- bare TiN(100), full inhibitor layer of benzoic acid (bound by PhCOOH → C7H5O2* + ½ H2), 1.78 nm² cell, 5.6 molecules per nm²: r²SCAN+rVV10 (remark: its electronic state is in doubt) mean length of the O-Ti bonds to the surface 2.05 Å, mean Bader charge of a molecule's largest adsorbed fragment -0.70 e, change in the cell's dipole moment from the uninhibited surface (positive if its positive end points outward) 0.16 e Å
- OH-terminated amorphous SiO2 (4.1 OH nm⁻²), reaction [C6H5O]* + Ru(tmm)(CO)3 → [C6H5O]Ru(tmm)(CO)2* + CO (Ru(tmm)(CO)3 = tricarbonyl(trimethylenemethane)ruthenium) at a full inhibitor layer of phenol (bound by phenol + OH* → C6H5O* + H2O; 4.1 per nm²), surface cell area 1.45 nm²: r²SCAN+rVV10 (remark: not checked against measurements; from a constrained structure, not a true saddle; one patch of a glass that a learned potential made; the slab has a lower form) transition-state energy (relative to the separated reactants) 4.01 eV, activation barrier (from the adsorbed state) 4.56 eV
- bare Cu(111), tricarbonyl(trimethylenemethane)ruthenium adsorbed on a full inhibitor layer of p-toluidine (bound by toluidine → C7H8N* + ½ H2; 4.0 per nm²), 1.48 nm² cell: rev-vdW-DF2//r²SCAN+rVV10 (remark: not checked against measurements) molecular adsorption energy (negative if bound) -0.36 eV
- clean (110) facet of W, reaction [C4H9S]* + Ru(tmm)(CO)3 → [C4H9S]Ru(tmm)(CO)2* + CO (Ru(tmm)(CO)3 = tricarbonyl(trimethylenemethane)ruthenium) at a full inhibitor layer of butanethiol (bound by BuSH → C4H9S* + ½ H2; 6.1 per nm²), surface cell area 1.48 nm²: optB88-vdW//r²SCAN+rVV10 (remark: not checked against measurements; from a constrained structure, not a true saddle) transition-state energy (relative to the separated reactants) 8.28 eV, activation barrier (from the adsorbed state) 8.70 eV
- bare W-terminated (0001) surface of WC, RuO4 adsorbed, surface cell area 0.88 nm²: optB88-vdW//r²SCAN+rVV10 (remark: not checked against measurements; a bond of the adsorbed molecule is much longer than in the gas; a lower, reacted state exists) molecular adsorption energy (negative if bound) -7.31 eV
- H-passivated Si(110) with a single H bonded to every outermost Si atom, reaction Ge2H6 → GeH2(GeH3)* + H* (opening one of the surface's Si-Si bonds), surface cell area 1.25 nm²: optB88-vdW//r²SCAN+rVV10 (remark: not checked against measurements; other bonds change too) reaction energy (from the separated reactants to the adsorbed products) 0.52 eV
- OH-terminated amorphous HfO2 (6.7 OH nm⁻²), reaction O-H* + InMe3 → O-InMe2* + CH4 (InMe3 = trimethylindium) at a full inhibitor layer of butanethiol (bound by BuSH + OH* → C4H9S* + H2O; 3.3 per nm²), cell footprint 1.19 nm², gas pressure set to 10 Pa: transition-state theory on HSE06-D3(BJ)//r²SCAN+rVV10 (remark: not checked against measurements; one patch of a glass that a learned potential made; with estimated vibrations) log10 of the net rate per site in s⁻¹, ignoring competing reactions (150 °C) 1.2, log10 of the net rate per site in s⁻¹, ignoring competing reactions (250 °C) 0.6, log10 of the net rate per site in s⁻¹, ignoring competing reactions (350 °C) 0.2
- a-Si3N4 with an areal density of 4.3 per nm² for NH2 and 4.3 per nm² for NH, tricarbonyl(trimethylenemethane)ruthenium adsorbed on a full inhibitor layer of phenol (bound by phenol → C6H5O* + H*; 1.7 per nm²), surface cell area 1.16 nm²: transition-state theory on rev-vdW-DF2//r²SCAN+rVV10 (remark: not checked against measurements; one patch of a glass that a learned potential made; the slab has a lower form; with estimated vibrations) Arrhenius activation energy of molecular desorption (250 °C) 0.53 eV, log10 of the rate constant of molecular desorption in s⁻¹ (150 °C) 11.2, log10 of the rate constant of molecular desorption in s⁻¹ (250 °C) 12.5
- Si0.5Ge0.5(100)-(2×1):H (1 H per dimer atom), SiH3Cl adsorbed, cell footprint 1.22 nm², gas pressure set to 10 Pa: transition-state theory on rev-vdW-DF2//r²SCAN+rVV10 (remark: not checked against measurements; one random arrangement of the alloy) log10 of the equilibrium fractional coverage by the intact molecule, ignoring reactions (250 °C) -9.2
- amorphous Al2O3 with 7.2 OH per nm², reaction O-H* + MoO2(acac)2 → O-MoO2(acac)* + Hacac (MoO2(acac)2 = bis(acetylacetonato)dioxomolybdenum) at a full inhibitor layer of aniline (bound by aniline + OH* → C6H6N* + H2O; 4.5 per nm²), less one molecule per cell,, 1.11 nm² cell: optB88-vdW//r²SCAN+rVV10 (remark: not checked against measurements; one patch of a glass that a learned potential made; the slab has a lower form) reaction energy (from the separated reactants to the adsorbed products) -0.57 eV, reaction energy (from the separated reactants to the separated products) 0.08 eV
- clean (0001) facet of Ru, reaction [C8H17S]* + HfCp(NMe2)3 → NMe2* + [C8H17S]Hf(C5H5)(NMe2)2 (HfCp(NMe2)3 = (cyclopentadienyl)tris(dimethylamido)hafnium) at a full inhibitor layer of 1-octanethiol (bound by OctSH → C8H17S* + ½ H2; 5.7 per nm²), cell footprint 1.57 nm², gas pressure set to 10 Pa: transition-state theory on rev-vdW-DF2//r²SCAN+rVV10 (remark: not checked against measurements; from a constrained structure, not a true saddle; with estimated vibrations) log10 of the rate constant of the reaction from the adsorbed state in s⁻¹ (250 °C) -90.3
- hydroxylated monoclinic ZrO2(-111), with 4.5 bridging OH per nm², carrying the product of Ru(C6H6)(chd) → Ru(C6H6)* + chd, reaction Ru(C6H6)* + H2 → RuH(C6H6·H)*, 1.33 nm² cell: r²SCAN+rVV10 (remark: the path runs on past a lower product) length of the new H-C bond in the product 1.29 Å, length of the new Ru-H bond in the product 1.63 Å
- clean (111) facet of Pt, reaction MoO2(acac)2 → C10H13MoO6* + H* (by C-H scission; MoO2(acac)2 = bis(acetylacetonato)dioxomolybdenum), surface cell area 1.67 nm²: RPBE//r²SCAN+rVV10 (remark: r2SCAN+rVV10 missed its lab check on barriers; its electronic state is in doubt) activation barrier (from the adsorbed state) 0.08 eV, transition-state energy (relative to the separated reactants) 2.00 eV
- disordered RuO2 layer on Ru(0001), with 3.8 OH per nm² (a model of ruthenium's native oxide), reaction O-H* + CoCp2 → O-Co(C5H5)* + CpH (CoCp2 = bis(cyclopentadienyl)cobalt), surface cell area 1.57 nm²: optB88-vdW//r²SCAN+rVV10 (remark: r2SCAN+rVV10 missed its lab check on barriers; its electronic state is in doubt; one patch of a glass that a learned potential made) transition-state energy (relative to the separated reactants) -0.34 eV
- a-WO3 with 4.1 OH/nm² (W native oxide model), reaction C4H10O3P* + H2 → BuPO3H2 + H* at a full inhibitor layer of butylphosphonic acid (bound by BuPO3H2 + OH* → PC4H10O3* + H2O; 1.4 per nm²), surface cell area 1.46 nm²: rev-vdW-DF2//r²SCAN+rVV10 (remark: r2SCAN+rVV10 missed its lab check on layers' densities and losses; one patch of a glass that a learned potential made) reaction energy (from the separated reactants to the adsorbed products) 1.31 eV
- wurtzite CoO(0001) with 5.7 bridging OH per nm² (a model of native cobalt oxide), reaction O-H* + Hf(NMe2)4 → O-Hf(NMe2)3* + HNMe2 (Hf(NMe2)4 = tetrakis(dimethylamido)hafnium) at a full inhibitor layer of butylphosphonic acid (bound by BuPO3H2 → PC4H10O3* + H*; 2.8 per nm²), less one molecule per cell,, surface cell area 1.40 nm²: HSE06-D3(BJ)//r²SCAN+rVV10 (remark: not checked against measurements; from a constrained structure, not a true saddle; the true top may be higher) transition-state energy (relative to the separated reactants) -0.89 eV